Computed values

RuTiTe in F4̄3m was studied in evGW0@r²SCAN, where its computed band-gap energy equals 1.29 eV.
Within DFT-LDA, InGaAl2AsPSb2 in P1 (remark: doubtful) is found to have a conduction-band effective mass of 0.07 m_e.
NbTeS in P2/m was studied in RPA@r²SCAN, where its mixing enthalpy with respect to P3̄m1 NbTe₂ and P3̄m1 NbS₂ equals -4.045 meV/atom.
TiHfSi₂C₄ in P3m1 was studied in r2SCAN meta-GGA, where its minimum optical phonon frequency ω_min at the Γ point (imaginary modes negative) equals 48.06 1/cm, its mean electronic dielectric constant ε∞ equals 11.02 and its static refractive index n(0) averaged over directions equals 3.319.
Within r²SCAN+rVV10, CoAg₃ in I4/mmm (remark: not the ground state) is found to have a magnetic moment of 0.49 μB/atom.
ScTiAuGa in P4mm (on the lattice of ScTiIrGa) was studied in DFT-LDA, where its density of states N(E) averaged over approximately EF ± 0.2 eV equals 0.883 states/eV per atom and its Fermi-surface average of vF equals 2.937 10⁵ m/s.
Within r2SCAN meta-GGA, NbTa₅Zr₂O₁₂ in P1 is found to have a mean electronic dielectric constant ε∞ of 6.233 and a static refractive index n(0) averaged over directions of 2.497.
Within r2SCAN meta-GGA, C5P4 in R3c is found to have a harmonic average of the effective mass of holes over crystal directions of 1.366 m_e.
PtMnS₄ in P1̄ was studied in PBE0, where its magnetic moment equals 0.00 μB/atom.
La₂Cs₂SSe₃ in P3m1 ((0001)-plane biaxial strain: -0.75%) was studied in HSE12, where its computed band-gap energy equals 3.24 eV.
RbFeO6Cl in P312 was studied in HSE06 hybrid DFT, where its computed band-gap energy equals 3.12 eV.
AuSiP₂ in P4̄m2 was studied in PET-OMat-S (machine-learned potential), where its cell volume per atom equals 19.9 Å³ per atom.
Y₂TeSe₃ in P4̄m2 was studied in vdW-DF-cx, where its formation enthalpy equals -1.55 eV per atom.
Within r2SCAN meta-GGA, titanite-type CaGe2O5 in C2/c (-1% biaxial strain in the (001) plane) is found to have a total (electronic + ionic) dielectric constant of 11.3. Measurements on unstrained CaGe2O5 (phase not stated) find a static permittivity of 10.9 (ceramic, at 10 GHz).
Ta₂BaKO₆ in Fm3̄m was studied in PET-OMat-S (machine-learned potential), where its Hill shear modulus equals 102.3 GPa, its aggregate Young's modulus Y (VRH) equals 258.5 GPa, its second-order elastic constant C11 equals 366.8 GPa, its second-order elastic constant C12 equals 90.44 GPa, its second-order elastic constant C44 equals 83.47 GPa and its Voigt-Reuss-Hill Poisson ratio ν_VRH equals 0.264.
ScRbGeBr₆ in P312 was studied in r2SCAN meta-GGA, where its unit-cell edge length a equals 7.079 angstrom, its c-axis lattice parameter equals 7.603 angstrom, its ρ_calc equals 3.435 g/cm^3 and its mean distance to the closest neighbouring atom equals 2.763 angstrom.